Simulation summary

compound, space group, system, functional, remark, result
gas-phase ion-pair formation e⁻ + AsMe2(tBu) → AsMe2⁻ + tBu⁺ + e⁻, -, -, r2SCAN-D4//ωB97X-D3(BJ), not checked against measurements, thermochemical threshold at 0 K 8.34 eV
gas-phase ligand-exchange reaction WH₂(O)F₂ + AlH₃ → WH₃(O)F + AlH₂F, -, -, ωB97M-V//ωB97X-D3(BJ), not checked against measurements, ΔHr(T = 298 K) -97.4 kJ/mol; Gibbs free energy of the products relative to the reactants at 100 °C and 1 bar -102.3 kJ/mol; Gibbs free energy of the products relative to the reactants at 200 °C and 1 bar -103.5 kJ/mol; Gibbs free energy of the products relative to the reactants at 300 °C and 1 bar -104.6 kJ/mol; Gibbs free energy of the products relative to the reactants at 400 °C and 1 bar -105.7 kJ/mol
quartz (SiO₂), No. 154, "Hf on the Si site paired with Hf on the Si site, charge +1, spin 1/2, about C1 symmetry, nucleus: O with 2 Hf at 2.08 to 2.14 Å, with the most spin", r2SCAN on HSE06 geometries, -, eQV_zz/h at the ¹⁷O nucleus -13.8 MHz; Voronoi spin population of the atom 0.817 electrons
hydrolytic ring opening of the silicon nitride model cluster SiF₂NH(SiH₂NH)₃ at the Si–N bond of SiF₂-NH with H₃PO₄ assistance in aqueous solution, -, "3 extra explicit H2O, [etchant] = 1 M, associative alternative to the lowest pathway found", r2SCAN-D4/SMD//B3LYP-D4, this method missed its lab check; ωB97M-V's Si-N barriers are far below those from measured etch rates, "ΔG‡(25 °C, largest rise from reactants or any earlier minimum) 43.0 kJ/mol"
non-crystalline Ga-Zn oxide of metal composition Ga:Zn = 1:2, -, "O atom (bonded to 1 Ga and 3 Zn; 3.57 Å from the defect) at interstitial H (charge -1; as a hydroxyl; nearest metals Ga at 2.3 Å, Zn at 2.4 Å, Ga at 2.6 Å, Ga at 2.7 Å and Zn at 2.8 Å)", HSE06 on r2SCAN geometries, "such values missed their lab check; a learned potential made the glass; it may ionize in a larger cell; metals trap two of the electrons, and in HSE06 such forms are almost never as stable as charge +1", C_Q (e²qQ/h) of ¹⁷O -2.53 MHz
SiO₂ on (11̄00) GaN, -, Ga atom (bonded to 3 N at 1.99 to 2.02 Å; 0.0 Å from the defect's centre; 0.6 Å into the GaN from the interface) at a Ga dangling bond (backed by three N) (charge 0; spin moment 1 μB; 0.6 Å into the GaN from the interface) in a stack, PBEsol ΔSCF on HSE06 geometries, atoms' shifts narrowly missed their lab check; one small model of the interface; the mean of any spin-split line, Ga 2p binding energy minus its average over interior sites of the GaN without the defect -0.23 eV
Zr diffusing along the (101̄1)[12̄10] STGB of hcp Ru, -, -, PBEsol, the same calculation in r2SCAN missed its lab check, "Em of the Zr–vacancy complex on Ru sites, ∥ [12̄10] 2.19 eV; Em of the Zr–vacancy complex on Ru sites, ∥ [101̄2̄] 3.11 eV"
"O-deficient antipolar orthorhombic (Pbca) Hf₀.₅Zr₀.₅O₂ with 1.56% of the O sites vacant, uncompensated", -, "0% biaxial strain relative to the polar phase's (001) plane, lowest-energy orientation for this phase, one Hf₁₆Zr₁₆O₆₃ SQS cell", LDA, not checked against measurements, shortest cell edge in the pseudocubic setting 4.970 angstrom; bpc (apc ≤ bpc ≤ cpc) 4.997 angstrom; length of the longest pseudocubic cell edge 5.197 angstrom
gaseous MnMe, -, name: methylmanganese, binary-encounter-Bethe (BEB) theory on G0W0 levels//ωB97X-D3(BJ), not checked against measurements; a ground state's spin is unsure, maximum total ionisation cross section by electron impact 7.63 Å²; electron energy at the ionization cross section maximum 70 eV
cubic Y2O3, Ia-3, "F on O's site next to Zr on Y's site, charge -1, spin 1/2, on the Y site with 6 O at a mean 2.28 Å, about C1 symmetry, nucleus: O with 4 Y at 2.22 to 2.30 Å, 4.07 Å from the atom with the most spin", HSE06, -, spin-up minus spin-down p occupation in the atom's PAW sphere 0.015 electrons
one F atom on freestanding h-BN monolayer with a V_B defect having its 3 rim sites occupied by substitutional O, -, translocation transition state, r2SCAN+rVV10, bonds of the sheet break open, theoretical Γ-point band gap (71-atom sheet supercell) 1.41 eV
interfacial O-vacancy–NH complex at the a-HfO₂/1L-WS₂ interface, -, 1.1 Å into the a-HfO₂ from interface 1, TASK, one site in one model; the passivant doesn't stay bonded at the defect; the same calculation in HSE06 missed its lab check, (+2/0) charge transition level above the VBM of monolayer WS₂ 0.86 eV
4H-SiC, -, "B on the C site paired with Mg on the Si site, on the hexagonal site of Si and the quasi-cubic site of C, magnetic moment 2 μB at charge +1 and 1 μB at charge 0, metastable configuration at charge +1", HSE06, one charge is never the lowest (negative U), mass-weighted atomic displacement between the relaxed +1 and 0 charge states 0.76 amu^½ Å; maximum atomic displacement between charge states +1 and 0 0.06 angstrom
"interstitial Pd atom in amorphous hydrogenated silicon carbonitride, a-SiCN:H, containing 39 at.% H", -, "for q = 0, averaged over cells with only the lowest-energy site of each counted", DD-PBE0 on r2SCAN geometries, not checked against measurements; the glass is a bond-switching model, E_sol (ref. free Pd atom) -2.33 eV
"EtOH adsorbed on bare tetragonal SrTiO3(001), TiO2-ended", -, "coverage 0.83 per nm², intact", r2SCAN+rVV10, the real surface's reconstruction is left out, E_def(surface) 0.16 eV; adsorbate preparation energy 0.04 eV; adsorbate-surface interaction energy E_int at the adsorbed geometry -1.43 eV; adsorption energy contribution from nonlocal vdW correlation -0.25 eV
hexagonal Al₃Y, No. 194, O interstitial paired with an Y-site vacancy, PBEsol, not checked against measurements, "formation energy above that of the most favorable O site, at the Al-rich extreme where the formation energy of a native defect falls to zero 0.31 eV; formation energy above that of the most favorable O site, at the Y-rich extreme where the formation energy of a native defect falls to zero 3.36 eV; formation energy relative to the most stable O site, at the midpoint of the chemical potential range 1.84 eV"